[r²SCAN+U] NiIr2F8 (space group C2/m): m_e* = 5.70 m0
[r2SCAN] SrYCuS3 (space group Cmcm): m_e* = 0.66 m0
[r²SCAN+U] BaCrF6 (space group C2/m): m_e* = 21.00 m0
[r²SCAN+rVV10] ordered Ba3Sb0.5P1.5 (space group P21/m): m_e* = 0.59 m0